Computed values

We ran r2SCAN+rVV10 on rescaled rev-vdW-DF2 geometries on Sc in place of one Ti atom in the top plane of the Si/Ti-terminated C54-TiSi2(131) surface (axes a < b < c) (remark: the same calculation in rev-vdW-DF2 missed its lab check on pure metals) and found that its substitution energy (Sc taken from solid Sc, Ti returned to solid Ti) is -0.48 eV and its segregation energy (from the like site 4.6 Å deep, negative if this site is favored) is -1.29 eV. We ran PBEsol on r2SCAN geometries on Bi on Ta's site in amorphous Ni50Ta50 (mean over sites) (remark: not checked against measurements; a learned potential made the glass; only 2 sites gave a value) and found that its substitution energy (against bulk Bi and bulk Ta) is 1.35 eV.